First-principles data

[BEEF-vdW] Hf2CoSi2 (C2/m), -1.5% biaxial strain in the (001) plane: density of states N(E) averaged over approximately E_F ± 0.2 eV = 0.616 states/eV per atom
[LDA] Ru₃Ni₂Cu (P3m1): density of states N(E) averaged over approximately E_F ± 0.2 eV = 1.069 states/eV per atom
[HISS+SOC] In₂AsB₂P₅ (I4̄m2): density of states N(E) averaged over approximately E_F ± 0.2 eV = 0.404 states/eV per atom
[r2SCAN] CeRuBiO (P4/nmm) (remark: doubtful: the cell isn't fully relaxed): density of states N(E) averaged over approximately E_F ± 0.2 eV = 0.488 states/eV per atom, spin polarisation near the Fermi level = 26.70 %, highest spin magnetic moment among all atomic sites = 0.878 μB
[HSE06] V3Co (Pm-3n), +1% biaxial strain in the (110) plane: density of states N(E) averaged over approximately E_F ± 0.2 eV = 0.344 states/eV per atom, strain energy = 3.132 meV per atom, mean in-plane normal stress in the tension-positive convention = 4.162 GPa
[PBEsol] Fe₃Ir (P4/mmm), (001)-plane biaxial strain: +3.6%, cell clamped out of plane: density of states N(E) averaged over approximately E_F ± 0.2 eV = 0.679 states/eV per atom, spin polarisation near the Fermi level = -17.86 %, highest spin magnetic moment among all atomic sites = 2.781 μB, strain energy = 43.87 meV per atom, mean in-plane normal stress in the tension-positive convention = 15.09 GPa
[LDA] B2 TiRu: density of states N(E) averaged over approximately E_F ± 0.2 eV = 0.262 states/eV per atom, mean magnitude of the group velocity on the Fermi surface = 7.485 10⁵ m/s
[PBEsol+D3(BJ)] Te (Pm-3m), at 1.5 GPa: density of states N(E) averaged over approximately E_F ± 0.2 eV = 0.499 states/eV per atom, mean magnitude of the group velocity on the Fermi surface = 17.00 10⁵ m/s